Calculations on the C-C pair (C_Si–C_Si) in β-trisilicon tetranitride (Cs geometry, charge q = -2) with PBEsol at r²SCAN's lattice (remark: further local modes may be missing) yield an average distance between the other of the two defect C atoms and its 3 neighbouring N atoms in a supercell of 84 lattice sites sampled at a single k-point of 1.467 angstrom and a mean separation of one of the defect's two carbon atoms from 3 neighbouring nitrogen atoms in a cell of 84 lattice sites sampled at one k-point of 1.468 angstrom.